At the r2SCAN+rVV10 level, a surface Cu atom (bonded to 9 Cu, and to Cl and Ta of the adsorbate; 0.1 Å above the adsorbate-free surface's top heavy atom; one of 3 alike) beside the adsorbed product of the step TaCl5 → TaCl4* + Cl* on adsorbate-free Cu (111) facet (coverage 1.14 per nm²) (remark: the product may have lower forms) shows a smallest bond length d(Cu–Cu) of 2.50 angstrom, a longest Cu–Cu bond of 2.58 angstrom, a Cu–Cl bond length to the adsorbate of 2.47 angstrom and a Cu–Ta bond length to the adsorbate of 3.05 angstrom.